Compound & Symmetry & System & Method & Remark & Calculated VBM–CBM gap [eV] \\
\hline
Ga$_{2}$TlAs$_{3}$ & I$\bar{4}$m2, #119 & in the TlGa$_{2}$P$_{3}$ lattice & LDA & doubtful: so small a gap may close between the k-points & 0.1 \\
CSi$_{3}$ & P3m1, #156 & -0.5% uniaxial deformation along [0001] & GFN1-xTB (tight binding) & - & 0.0 \\